Simulation summary

W(110) (bare) against a-Si<sub>3</sub>N<sub>4</sub> terminated by NH<sub>2</sub> at 4.3 per nm² and NH at 4.3 per nm², initial uptake of HfCl4 with no inhibitor, precursor pressure of 10 Pa by transition-state theory on r²SCAN+rVV10 (no better than guessing on published processes) (remark: this method missed its lab check on sticking probabilities; first steps on ideal surfaces, not a film's selectivity; one patch of a glass that a learned potential made; the slab has a lower form; this approach missed its lab check on selectivity; uptake on Si3N4 may be too high; uptake on W(110) may be too high) -> log10(R_W(110)/R_Si<sub>3</sub>N<sub>4</sub>) for uptake at 150 °C 0.0, log10(R_W(110)/R_Si<sub>3</sub>N<sub>4</sub>) for uptake at 250 °C 0.0, log10(R_W(110)/R_Si<sub>3</sub>N<sub>4</sub>) for uptake at 350 °C 0.0